DFT results

[r²SCAN+rVV10] Cd2SbBr(101) surface (space group I-42d, No. 122) (remark: from the mean of two faces 0.3 eV apart): depth of the conduction band minimum below the vacuum level in semilocal DFT = 4.49 eV, ionisation energy I at the semilocal level = 5.40 eV
[r²SCAN+rVV10] AgGa3P2Te2 (space group P-4m2), (001) surface: depth of the conduction band minimum below the vacuum level in semilocal DFT = 3.51 eV, ionisation energy I at the semilocal level = 3.99 eV
[r²SCAN+rVV10] MnMo2Te4(20-1) surface (space group C2/m, No. 12): depth of the conduction band minimum below the vacuum level in semilocal DFT = 4.26 eV, ionisation energy I at the semilocal level = 4.68 eV
[r²SCAN+rVV10] Cd2P2Se6(0001) surface (space group R-3, No. 148): depth of the conduction band minimum below the vacuum level in semilocal DFT = 4.32 eV, ionisation energy I at the semilocal level = 5.95 eV
[r²SCAN+rVV10] TbBi2O4Cl(001) surface (space group P4/mmm, No. 123) (remark: 4f levels left out): depth of the conduction band minimum below the vacuum level in semilocal DFT = 5.21 eV, ionisation energy I at the semilocal level = 7.00 eV
[r²SCAN+rVV10] Cu2HgSiTe2Se2(100) surface (space group C2, No. 5): depth of the conduction band minimum below the vacuum level in semilocal DFT = 4.20 eV, ionisation energy I at the semilocal level = 4.57 eV
[r²SCAN+rVV10] SnGe4O9(100) surface (space group C2, No. 5): depth of the conduction band minimum below the vacuum level in semilocal DFT = 3.82 eV, ionisation energy I at the semilocal level = 7.64 eV
[r²SCAN+rVV10] Zn3BeTe4(110) surface (space group P-43m, No. 215): depth of the conduction band minimum below the vacuum level in semilocal DFT = 3.11 eV, ionisation energy I at the semilocal level = 5.37 eV
[r²SCAN+rVV10] K3SbSe3(100) surface (space group P213, No. 198) (remark: about 0.7 eV more on a face of like energy): depth of the conduction band minimum below the vacuum level in semilocal DFT = 1.76 eV, ionisation energy I at the semilocal level = 4.39 eV
[r²SCAN+rVV10] Li5AlCl8 (space group Cmmm), (010) surface: depth of the conduction band minimum below the vacuum level in semilocal DFT = 1.71 eV, ionisation energy I at the semilocal level = 7.74 eV
[r²SCAN+rVV10] Zr3GeO8(001) surface (space group I-42m, No. 121): depth of the conduction band minimum below the vacuum level in semilocal DFT = 3.39 eV, ionisation energy I at the semilocal level = 7.98 eV
[r²SCAN+rVV10] SnS3(001) surface (space group P21/m, No. 11) (remark: about 0.3 eV more on a face of like energy): depth of the conduction band minimum below the vacuum level in semilocal DFT = 4.35 eV, ionisation energy I at the semilocal level = 4.94 eV
[DFT (r2SCAN)] Dy3CrO6(21-34) surface (space group R-3, No. 148) (remark: 4f levels left out): depth of the conduction band minimum below the vacuum level in semilocal DFT = 1.18 eV, ionisation energy I at the semilocal level = 4.08 eV
[DFT (r2SCAN)] BeCdSi2P4 (space group I-4), (100) surface: depth of the conduction band minimum below the vacuum level in semilocal DFT = 3.97 eV, ionisation energy I at the semilocal level = 5.59 eV
[r²SCAN+rVV10] CdAlSbSe(11-20) surface (space group R3m, No. 160): depth of the conduction band minimum below the vacuum level in semilocal DFT = 4.33 eV, ionisation energy I at the semilocal level = 5.22 eV
[r²SCAN+rVV10] spinel CdIn2O4 (space group Fd-3m), (100) surface: depth of the conduction band minimum below the vacuum level in semilocal DFT = 4.75 eV, ionisation energy I at the semilocal level = 6.30 eV